DFT results

Cd2SbPO6, sheet; DFT (PBEsol) (remark: doubtful); mean bond length at the Sb site for 3-fold coordination: 1.916 Å
B4AlSbAs4 (space group Cm); DFT (PBE); mean bond length at the Sb site for 3-fold coordination: 2.275 Å; mean bond length at the As site for 3-fold coordination: 2.144 Å
Sb2S3 (space group C2/m); r2SCAN+D3(BJ); mean bond length at the Sb site for 3-fold coordination: 2.551 Å
NiFe3Sb7As (space group #6); DFT (PBE); mean bond length at the Sb site for 3-fold coordination: 2.576 Å; mean bond length at the As site for 3-fold coordination: 2.429 Å